Calculated properties

Pd in an interstitial position in Ti (No. 194) was studied in DFT-r2SCAN, where its magnetic moment on the Pd atom equals 0 μ_B, its V_rel equals 16.9 Å³ and its nearest Pd–Ti separation equals 2.35 Å.